Calculated properties

hybrid DFT (HSE06) predicts that a regular Si-Si bond near the interface of SiO2 on Si(001) (model 3) (1.6 Å into the Si from interface 1, at a site bonded to 1 O + 3 Si) (remark: one site in one model; one charge is only metastable; this method missed its lab check; includes rebonding) has an optical (vertical) transition level ε_opt(+1→0) above the valence band edge of Si of 0.65 eV, a Franck-Condon relaxation energy in charge state 0 after the vertical transition from +1 of 1.65 eV and a ΔQ (+1/0) of 10.4 amu^½ Å.
DD-PBE0 on r²SCAN geometries predicts that Zn_i in amorphous AlN (charge state +1, EF at midgap, averaged over the lowest-energy site of each cell) (remark: not checked against measurements; a learned potential made the glass) has a solution energy relative to a free zinc atom of 0.30 eV.
r²SCAN+rVV10//rev-vdW-DF2 gives cyclo[C(CH2CH3)(SiI)CHCHCHCH](ad) → C2H5C5H4(ad) + SiI(ad) on NiSi2(111) (Si-terminated) (remark: the same calculation in rev-vdW-DF2 missed its lab check) a forward barrier Ea,fwd, referenced to the adsorbed reactant of 0.83 eV.
transition-state theory on ωB97M-V//r²SCAN+rVV10 with a CCSD(T) cluster correction gives the etch step (*O)3SiF + FNO(g) → (*O)2SiF2 + *ONO (FNO breaking the Si-O back bond) on hydroxylated (101) surface of α-cristobalite SiO2 with 4.9 single silanol groups nm⁻² (1.63 nm² supercell) (remark: r2SCAN+rVV10 missed its lab check on barriers; a lower path may exist) a common logarithm of the reaction frequency per free site in s⁻¹ at 25 °C, gas supplied at 1 Torr of -8.4, a common logarithm of the reaction frequency per free site in s⁻¹ at 250 °C, gas supplied at 1 Torr of -4.5, a common logarithm of the reaction frequency per free site in s⁻¹ at 600 °C, gas supplied at 1 Torr of -2.2, a log10 of the rate constant (s⁻¹) from the adsorbed state at 25 °C of -5.0, a log10 of the rate constant (s⁻¹) from the adsorbed state at 250 °C of 1.9 and a log10 of the rate constant (s⁻¹) from the adsorbed state at 600 °C of 5.6.
DFT (PBEsol) predicts that a Ta(Ti) center in hexagonal close-packed Ti (remark: this method missed its lab check) has a formation energy relative to the unstrained crystal at -1.5% hydrostatic volume strain of 16 meV, a formation energy relative to the unstrained crystal at +1.5% hydrostatic volume strain of -14 meV, a formation energy shift under -2% in-plane biaxial strain on (001) of -6 meV, a formation energy shift under +2% in-plane biaxial strain on (001) of 10 meV, a formation energy relative to the unstrained crystal at -1% strain under [100] uniaxial stress of -6 meV and a formation energy relative to the unstrained crystal at +1% strain under [100] uniaxial stress of -4 meV.
rev-vdW-DF2 gives SiO adsorbed on CoAl(110) exposing both Al and Co atoms a zero-point energy change on adsorption (ΔZPE) of 0.04 eV, a net Bader charge of the adsorbate of -0.74 e, a work function shift on adsorption at 1 adsorbate per 0.91 nm² of -0.02 eV and a highest harmonic wavenumber of the adsorbate of 670 cm^-1.
r²SCAN-D4/SMD//B3LYP-D4 gives the aqueous reaction Si(CH3)3(NHSiH3) + HF → SiF(CH3)3 + SiH3(NH2) (undissociated molecules at 1 mol/L in pure water, no explicit solvent) (remark: checked against only a few measurements; the continuum hydrates HF too weakly) a Gibbs free energy of reaction at 25 °C of -87.9 kJ mol⁻¹.
r²SCAN+rVV10 on rev-vdW-DF2 geometries gives an ordered monolayer of the amine C6H7N (R-NH2 → RNH2*, R = phenyl) on clean Cu2O(111) (coverage 4.84 molecules nm⁻², 3 per surface cell) (remark: this kind of calculation missed its lab check; such changes were mostly too negative; a non-stoichiometric surface may be more stable; not every molecule is bonded to the surface; includes a rearrangement of the surface) a ΔΦ (vacuum level shift, no band bending) of -1.68 eV.